According to PBEsol, CuTl2PSe2 in I-4m2 has a bulk modulus of 56 GPa.

At the SevenNet-l3i5 (machine-learned potential) level, NiAu5 in Cmmm shows a bulk modulus of 112 GPa.